DFT results

formula & symmetry & case & method & remark & ΔE_f [eV/atom] \\
\hline
Co1 Ir1 La1 O6 & P312, #149 & - & hybrid DFT (HSE06) & doubtful: it includes the strain energy of another functional's geometry & -1.64 \\
Fe8 Zn1 Zr3 & R3m, #160 & spins ferromagnetic & OFR2 & doubtful: it includes the strain energy of another functional's geometry & -0.21 \\
Nb1 Pd1 Ta1 Te6 & Cm, #8 & - & hybrid DFT (HSE06) & doubtful: it includes the strain energy of another functional's geometry & -0.50 \\
Br4 Sb4 Se3 Te1 & P3m1, #156 & - & r2SCAN+D4 & - & -0.53 \\